DFT results

Crystal, Symmetry, Case, Functional, Result
rhombohedral SiB, R3m, on the lattice of AlB, DFT-PBEsol, in-plane ρλ product 6.507 10⁻¹⁶ Ω m²; c-axis resistivity scaling figure of merit (ρ_0λ) 5.502 10⁻¹⁶ Ω m²
tetragonal AlAgTa, I4mm, -, r2SCAN+D3(BJ), in-plane ρλ product 14.48 10⁻¹⁶ Ω m²; c-axis resistivity scaling figure of merit (ρ_0λ) 15.49 10⁻¹⁶ Ω m²
tetragonal Ru2YAsSi, I4mm, -, DFT-PBEsol, in-plane ρλ product 19.90 10⁻¹⁶ Ω m²; c-axis resistivity scaling figure of merit (ρ_0λ) 9.657 10⁻¹⁶ Ω m²; Poisson's ratio (Voigt–Reuss–Hill average) 0.270; polycrystalline P-wave velocity 5.991 km/s; polycrystalline transverse sound velocity 3.362 km/s; Debye temperature from elastic constants 436.7 K
L10 titanium monoaluminide, -, -, DFT (LDA), in-plane ρλ product 8.080 10⁻¹⁶ Ω m²; c-axis resistivity scaling figure of merit (ρ_0λ) 10.23 10⁻¹⁶ Ω m²
tetragonal AlAu2MgCa, I-4m2, -, DFT-PBEsol, in-plane ρλ product 9.926 10⁻¹⁶ Ω m²; c-axis resistivity scaling figure of merit (ρ_0λ) 14.07 10⁻¹⁶ Ω m²; Poisson's ratio (Voigt–Reuss–Hill average) 0.390
tetragonal CuPdHf4, P4/mmm, -, DFT-PBEsol, in-plane ρλ product 14.73 10⁻¹⁶ Ω m²; c-axis resistivity scaling figure of merit (ρ_0λ) 35.26 10⁻¹⁶ Ω m²; Poisson's ratio (Voigt–Reuss–Hill average) 0.326; polycrystalline P-wave velocity 3.995 km/s; polycrystalline transverse sound velocity 2.029 km/s; Debye temperature from elastic constants 256.2 K
tetragonal ZnPtAgHf, I-4m2, on the lattice of HfRhPtZn, DFT-r2SCAN, in-plane ρλ product 11.90 10⁻¹⁶ Ω m²; c-axis resistivity scaling figure of merit (ρ_0λ) 22.54 10⁻¹⁶ Ω m²
Cu4SiP, R-3m, -, DFT-PBEsol, in-plane ρλ product 7.309 10⁻¹⁶ Ω m²; c-axis resistivity scaling figure of merit (ρ_0λ) 8.463 10⁻¹⁶ Ω m²; Poisson's ratio (Voigt–Reuss–Hill average) 0.360; polycrystalline P-wave velocity 5.454 km/s; polycrystalline transverse sound velocity 2.550 km/s; Debye temperature from elastic constants 360.1 K
tetragonal NiAlP, P4/nmm, -, DFT-PBEsol, in-plane ρλ product 49.01 10⁻¹⁶ Ω m²; c-axis resistivity scaling figure of merit (ρ_0λ) 47.75 10⁻¹⁶ Ω m²; Poisson's ratio (Voigt–Reuss–Hill average) 0.370; polycrystalline P-wave velocity 6.269 km/s; polycrystalline transverse sound velocity 2.851 km/s; Debye temperature from elastic constants 407.2 K
NiAs-type titanium monoarsenide, P63/mmc, -, DFT-PBEsol, in-plane ρλ product 17.46 10⁻¹⁶ Ω m²; c-axis resistivity scaling figure of merit (ρ_0λ) 9.082 10⁻¹⁶ Ω m²
AgRh2Si, P4/mmm, -, DFT-r2SCAN, in-plane ρλ product 9.367 10⁻¹⁶ Ω m²; c-axis resistivity scaling figure of merit (ρ_0λ) 16.39 10⁻¹⁶ Ω m²
tetragonal Al2AgNiRu, I4mm, -, DFT-PBEsol, in-plane ρλ product 10.36 10⁻¹⁶ Ω m²; c-axis resistivity scaling figure of merit (ρ_0λ) 15.52 10⁻¹⁶ Ω m²; Poisson's ratio (Voigt–Reuss–Hill average) 0.288; polycrystalline P-wave velocity 5.878 km/s; polycrystalline transverse sound velocity 3.207 km/s; Debye temperature from elastic constants 448.0 K
tetragonal Ga3ZnY, I4mm, -, DFT-PBEsol, in-plane ρλ product 20.62 10⁻¹⁶ Ω m²; c-axis resistivity scaling figure of merit (ρ_0λ) 47.33 10⁻¹⁶ Ω m²; Poisson's ratio (Voigt–Reuss–Hill average) 0.437
tetragonal GaZr, P4/mmm, on the lattice of ZrAl, DFT-r2SCAN, in-plane ρλ product 8.716 10⁻¹⁶ Ω m²; c-axis resistivity scaling figure of merit (ρ_0λ) 14.12 10⁻¹⁶ Ω m²
InHfZn, I4mm, -, DFT-r2SCAN, in-plane ρλ product 10.30 10⁻¹⁶ Ω m²; c-axis resistivity scaling figure of merit (ρ_0λ) 28.76 10⁻¹⁶ Ω m²
V2Ta, P-3m1, -, DFT-PBEsol, in-plane ρλ product 4.989 10⁻¹⁶ Ω m²; c-axis resistivity scaling figure of merit (ρ_0λ) 4.342 10⁻¹⁶ Ω m²
tetragonal SnMo3, P4/mmm, on the lattice of Ta3Sn, DFT-PBEsol, in-plane ρλ product 7.388 10⁻¹⁶ Ω m²; c-axis resistivity scaling figure of merit (ρ_0λ) 9.009 10⁻¹⁶ Ω m²
tetragonal PtRu2Nb, P4/mmm, -, DFT-r2SCAN, in-plane ρλ product 7.725 10⁻¹⁶ Ω m²; c-axis resistivity scaling figure of merit (ρ_0λ) 9.742 10⁻¹⁶ Ω m²
rhombohedral TaZrC, R3m, -, mBEEF, in-plane ρλ product 12.80 10⁻¹⁶ Ω m²; c-axis resistivity scaling figure of merit (ρ_0λ) 8.289 10⁻¹⁶ Ω m²
hexagonal MoYB4, P6/mmm, -, DFT-PBEsol, in-plane ρλ product 8.996 10⁻¹⁶ Ω m²; c-axis resistivity scaling figure of merit (ρ_0λ) 14.90 10⁻¹⁶ Ω m²; Poisson's ratio (Voigt–Reuss–Hill average) 0.165; polycrystalline P-wave velocity 8.952 km/s; polycrystalline transverse sound velocity 5.671 km/s; Debye temperature from elastic constants 865.4 K
tetragonal Al3NiRhRu, P4mm, -, DFT-PBEsol, in-plane ρλ product 13.85 10⁻¹⁶ Ω m²; c-axis resistivity scaling figure of merit (ρ_0λ) 25.61 10⁻¹⁶ Ω m²; Poisson's ratio (Voigt–Reuss–Hill average) 0.261; polycrystalline P-wave velocity 6.838 km/s; polycrystalline transverse sound velocity 3.888 km/s; Debye temperature from elastic constants 551.3 K
hexagonal Zr2Hf, P6/mmm, -, DFT-PBEsol, in-plane ρλ product 14.18 10⁻¹⁶ Ω m²; c-axis resistivity scaling figure of merit (ρ_0λ) 13.36 10⁻¹⁶ Ω m²
NbTa4Mo, P3m1, -, DFT-PBEsol, in-plane ρλ product 6.292 10⁻¹⁶ Ω m²; c-axis resistivity scaling figure of merit (ρ_0λ) 6.365 10⁻¹⁶ Ω m²; Poisson's ratio (Voigt–Reuss–Hill average) 0.361; polycrystalline P-wave velocity 4.525 km/s; polycrystalline transverse sound velocity 2.108 km/s; Debye temperature from elastic constants 273.9 K
V2Sn, I4/mmm, -, r2SCAN+D3(BJ), in-plane ρλ product 12.80 10⁻¹⁶ Ω m²; c-axis resistivity scaling figure of merit (ρ_0λ) 12.62 10⁻¹⁶ Ω m²
trigonal Ga2Cu2HfMg, P-3m1, -, DFT-PBEsol, in-plane ρλ product 14.10 10⁻¹⁶ Ω m²; c-axis resistivity scaling figure of merit (ρ_0λ) 12.15 10⁻¹⁶ Ω m²; Poisson's ratio (Voigt–Reuss–Hill average) 0.245; polycrystalline P-wave velocity 4.493 km/s; polycrystalline transverse sound velocity 2.612 km/s; Debye temperature from elastic constants 344.6 K
PdSnSe2, R-3m, -, DFT-r2SCAN, in-plane ρλ product 10.22 10⁻¹⁶ Ω m²; c-axis resistivity scaling figure of merit (ρ_0λ) 9.479 10⁻¹⁶ Ω m²
tetragonal Zn2ZrSi, P4/mmm, -, DFT-r2SCAN, in-plane ρλ product 13.03 10⁻¹⁶ Ω m²; c-axis resistivity scaling figure of merit (ρ_0λ) 17.09 10⁻¹⁶ Ω m²
tetragonal ZnNbTi2, I4/mmm, -, DFT-r2SCAN, in-plane ρλ product 9.872 10⁻¹⁶ Ω m²; c-axis resistivity scaling figure of merit (ρ_0λ) 10.09 10⁻¹⁶ Ω m²
tetragonal RhWZr2, P4/mmm, -, DFT-r2SCAN, in-plane ρλ product 11.30 10⁻¹⁶ Ω m²; c-axis resistivity scaling figure of merit (ρ_0λ) 15.88 10⁻¹⁶ Ω m²
tetragonal AgCd2Y3, P4/mmm, -, DFT-PBEsol, in-plane ρλ product 14.11 10⁻¹⁶ Ω m²; c-axis resistivity scaling figure of merit (ρ_0λ) 17.27 10⁻¹⁶ Ω m²; Poisson's ratio (Voigt–Reuss–Hill average) 0.313; polycrystalline P-wave velocity 3.939 km/s; polycrystalline transverse sound velocity 2.054 km/s; Debye temperature from elastic constants 235.9 K
trigonal Zr2N, P-3m1, -, DFT-PBEsol, in-plane ρλ product 9.867 10⁻¹⁶ Ω m²; c-axis resistivity scaling figure of merit (ρ_0λ) 8.107 10⁻¹⁶ Ω m²
RuPt2, P-3m1, -, DFT-r2SCAN, in-plane ρλ product 4.575 10⁻¹⁶ Ω m²; c-axis resistivity scaling figure of merit (ρ_0λ) 6.634 10⁻¹⁶ Ω m²